DFT results

compound; theory; remark; result
single adatom of In at a step of type A (square microfacet) on Os(0001); transition-state theory on PBEsol with r2SCAN+rVV10's prefactor; the same calculation in r2SCAN+rVV10 missed its lab check on barriers; "rate per path of hopping along the step's foot (25 °C) 20000 s⁻¹; rate per path of hopping along the step's foot (100 °C) 860000 s⁻¹; rate per path of hopping along the step's foot (250 °C) 6.2e+07 s⁻¹; rate per path of hopping along the step's foot (400 °C) 6.7e+08 s⁻¹"
Al monomer at a close-packed step on Ir(100); transition-state theory on PBEsol with r2SCAN+rVV10's prefactor; the same calculation in r2SCAN+rVV10 missed its lab check on barriers; "rate per path of hopping along the step's foot (25 °C) 0.91 s⁻¹; rate per path of hopping along the step's foot (100 °C) 360 s⁻¹; rate per path of hopping along the step's foot (250 °C) 330000 s⁻¹; rate per path of hopping along the step's foot (400 °C) 1.5e+07 s⁻¹"
Pt monomer at a close-packed step on V(110); transition-state theory on PBEsol; the same calculation in r2SCAN+rVV10 missed its lab check on barriers; "rate per path of hopping along the step's foot (25 °C) 30000 s⁻¹; rate per path of hopping along the step's foot (100 °C) 1.1e+06 s⁻¹; rate per path of hopping along the step's foot (250 °C) 6.3e+07 s⁻¹; rate per path of hopping along the step's foot (400 °C) 6.1e+08 s⁻¹"
Pt self-adatom at a close-packed step on Pt(100); transition-state theory on PBEsol with r2SCAN+rVV10's prefactor; the same calculation in r2SCAN+rVV10 missed its lab check on barriers; "rate per path of hopping along the step's foot (25 °C) 0.47 s⁻¹; rate per path of hopping along the step's foot (100 °C) 180 s⁻¹; rate per path of hopping along the step's foot (250 °C) 150000 s⁻¹; rate per path of hopping along the step's foot (400 °C) 6.5e+06 s⁻¹"
lone Mg adatom on stepped Zn(0001) at the B step (triangular microfacet); transition-state theory on RPBE with r2SCAN+rVV10's prefactor; "the same calculation in r2SCAN+rVV10 missed its lab check on barriers; only a scale, as the barrier is under 3 kT"; rate per path of hopping along the step's foot (400 °C) 1.6e+11 s⁻¹
lone Mg adatom on stepped Au(111) at the B step (triangular microfacet); transition-state theory on RPBE with r2SCAN+rVV10's prefactor; "the same calculation in r2SCAN+rVV10 missed its lab check on barriers; only a scale, as the barrier is under 3 kT"; rate per path of hopping along the step's foot (400 °C) 1.5e+11 s⁻¹
a single Ti adatom at an A step (with a square microfacet) of Ag(111); transition-state theory on PBEsol with r2SCAN+rVV10's prefactor; "the same calculation in r2SCAN+rVV10 missed its lab check on barriers; the adatom is metastable, as it's lower once it enters or rearranges the surface"; "rate per path of hopping along the step's foot (25 °C) 6.3e+06 s⁻¹; rate per path of hopping along the step's foot (100 °C) 8.9e+07 s⁻¹; rate per path of hopping along the step's foot (250 °C) 1.8e+09 s⁻¹; rate per path of hopping along the step's foot (400 °C) 9.7e+09 s⁻¹"
lone Mn adatom on stepped Pd(111) at the B step (triangular microfacet); transition-state theory on PBEsol; the same calculation in r2SCAN+rVV10 missed its lab check on barriers; "rate per path of hopping along the step's foot (25 °C) 6.8e+06 s⁻¹; rate per path of hopping along the step's foot (100 °C) 8.8e+07 s⁻¹; rate per path of hopping along the step's foot (250 °C) 1.6e+09 s⁻¹; rate per path of hopping along the step's foot (400 °C) 8.2e+09 s⁻¹"
Al monomer at a close-packed step on Rh(100); transition-state theory on r2SCAN+rVV10 with PBEsol's prefactor; "this method missed its lab check on barriers; the program warned about an electronic state; the slab's magnetism may be an artefact"; "rate per path of hopping along the step's foot (25 °C) 16 s⁻¹; rate per path of hopping along the step's foot (100 °C) 3400 s⁻¹; rate per path of hopping along the step's foot (250 °C) 1.6e+06 s⁻¹; rate per path of hopping along the step's foot (400 °C) 4.8e+07 s⁻¹"